## MgNiAl6V8O32 [R3, no. 146]
r2SCAN+rVV10 results
mean atomic volume: 12 Å³/atom

## Zn6SiCl16 [I-43m, no. 217]
DFT (r2SCAN) results
mean atomic volume: 27 Å³/atom

## Si3Te4 [R-3m]
r2SCAN+rVV10 results
mean atomic volume: 25 Å³/atom

## TlHf4Te5 [P-6m2, no. 187]
r2SCAN+rVV10 results
mean atomic volume: 25 Å³/atom

## Hf2TiO6 [P42/mnm, no. 136]
r2SCANh results
mean atomic volume: 12 Å³/atom

## UB6O12 [P21/c, no. 14]
DFT (r2SCAN) results
mean atomic volume: 18 Å³/atom

## MgMo9Zn7Al18Ge [P1, no. 1]
OFR2 results
mean atomic volume: 15 Å³/atom

## Ag5InGa24Se40 [P1]
r2SCAN+rVV10 results
mean atomic volume: 25 Å³/atom